Calculated properties

r²SCAN on r²SCAN+rVV10 geometries run on hydrogenated amorphous silicon carbonitride (SiCN:H) with 39% H (modelled as Si36N22C28H54), reaction Si-N + HBr → Si-Br + H-N of one molecule with one Si-N bond, at one 1.79 Å bond picked for a low product, with the attacked Si bonded to 4 N, and the leaving N to 3 Si at angles of 112° and 127° to the bond (remark: not checked against measurements; the glass is a bond-switching model) finished: energy of the pre-reaction complex relative to the gas-phase molecule and the bare glass = -0.09 eV
r²SCAN + T-matrix and Boltzmann transport run on MgO, Mg-site Y (Y(Mg)), q = +1, n_def = 1 × 10²⁰ cm⁻³, no scattering by free carriers (remark: this method missed its lab check on dopants that give free carriers) finished: avg. phonon-defect scattering rate (ΔM only, f = 2 THz) = 0.88 ns⁻¹, avg. phonon-defect scattering rate (ΔM only, f = 3 THz) = 7.9 ns⁻¹, avg. phonon-defect scattering rate (ΔM only, f = 4 THz) = 76 ns⁻¹, avg. phonon-defect scattering rate (ΔM only, f = 6 THz) = 110 ns⁻¹, avg. phonon-defect scattering rate (ΔM only, f = 8 THz) = 32 ns⁻¹, avg. phonon-defect scattering rate (ΔM only, f = 12 THz) = 20 ns⁻¹
PBEsol on HSE06 geometries run on 4H-CSi [P6_3mc, hexagonal], As–H complex (As(Si)–H(i)), 4H polytype, charge +1, spin 1/2, on the quasi-cubic site of Si, about Cs symmetry, nucleus: C with 1 H at 1.13 Å and 3 Si at 1.87 to 1.88 Å, 2.38 Å from the atom with the most spin (remark: this charge is never the stable one) finished: ¹³C isotropic hyperfine parameter a_iso = 160 MHz, dipolar part of the ¹³C hyperfine interaction, (A∥ − A_iso)/2 = 1.77 MHz, local spin population from Voronoi analysis = 0.072 electrons
LDA on r²SCAN+rVV10 geometries run on free-standing HfO2 slab (parent phase: tetragonal P42/nmc, orientation: (101), cation layers: 6), bare slab, Ba-doped in the central layers, 1 Hf replaced and 1 O removed per 45 Å² cell, indexed to a 3.6 × 3.6 × 5.2 Å cell (remark: not checked against measurements; includes the doped film's leaving its phase) finished: solution energy (taking up rock-salt BaO and giving off monoclinic HfO2) = 0.161 eV per Ba, doping-induced change in vacuum-level offset (absolute value) = 0.11 eV
HSE06+rVV10 on r²SCAN+rVV10 geometries run on Ag single atom on pristine 1T-phase ZrS2 monolayer, free-standing (remark: the same calculation in r2SCAN+rVV10 missed its lab check; may not be converged) finished: energy of the transition state for crossing the sheet, with the free atom as zero = 1.43 eV
ωB97M-V//PBE0-D3(BJ) run on gas-phase reaction LaCl2(NEt2) → LaCl2 + NEt2 (remark: not checked against measurements) finished: BDE at 298 K = 372.1 kJ/mol, Gibbs free energy of reaction at 298 K and 1 bar = 322 kJ/mol, Gibbs free energy of reaction at 500 K and 1 bar = 285 kJ/mol, Gibbs free energy of reaction at 700 K and 1 bar = 249 kJ/mol
r²SCAN run on monoclinic (P21/c) Hf0.5Zr0.5O2 with Ca on 6.25% of the cation sites and Nb on 12.5% of the cation sites, stress-free, one quasi-random Hf13Zr13Nb4Ca2O64 cell (remark: not checked against measurements) finished: average ion-clamped dielectric constant ε_∞ = 4.83
HSE run on interstitial O near the interface of amorphous Al2O3 on amorphous InGa3Zn2O8, 0.9 Å into the amorphous InGa3Zn2O8 from interface 2, bonded to 1 Al + 1 Ga + 1 O at charge +2, bonded to 1 Ga + 1 In + 1 Zn at charge -2 (remark: one site in one model; a metastable level; includes a wider rearrangement of the stack; the defect moves or rebonds away from this site; not converged with the cell's size; its depth differs with its charge; this method missed its lab check) finished: E(-1/-2) − E_V, with E_V of amorphous InGa3Zn2O8 = 1.12 eV, E_CBM(a-InGa3Zn2O8) − ε(-1/-2) = 1.74 eV, E(-1/-2) − E_V, with E_V of amorphous Al2O3 = 0.74 eV, E_CBM(a-Al2O3) − ε(-1/-2) = 4.70 eV